Simulation summary

compound & case & functional & remark & result \\
\hline
amorphous SiO2 with a surface OH density of 4.1 nm⁻² & band of the Si-O stretch of OH bonded to Si (mixed with the motion of the slab's own bonds; the lower in wavenumber of 2 such; 4 modes per cell) at the reacting site before the step O-H* + SiMe2(NMe2)2 → O-SiMe(NMe2)2* + CH4, 1.5 nm² cell & rev-vdW-DF2 & one small patch, and a learned potential made the glass & mean internuclear distance r of the bonds taking part in the stretch 1.635 Å \\
Si(100)-(2×1), with one H on each dimer atom & band of the C-C stretch of CH3 bonded to C (mixed with the C-C stretch of CH2 bonded to C and Si; one mode per cell) at the reacting site after the step Si-H* + Si(nPr)Cl3 → Si-Si(nPr)Cl2* + HCl, 1.2 nm² cell & r²SCAN+rVV10 & the product may have lower forms & mean internuclear distance r of the bonds taking part in the stretch 1.524 Å; bond-projected interatomic force constant in Cartesian coordinates 18.2 eV/Å²; proportion of the band due to the named motion 65 % \\
β-Si3N4(10-10) with surface densities of 4.5 nm⁻² for NH2 and 4.5 nm⁻² for NH & band of the Si-N stretch of NH bonded to Hf and Si (one mode per cell) at the reacting site after the step N-H* + Hf(NMe2)4 → N-Hf(NMe2)3* + HNMe2, 1.3 nm² cell & PBEsol & the product may have lower forms & mean internuclear distance r of the bonds taking part in the stretch 1.701 Å \\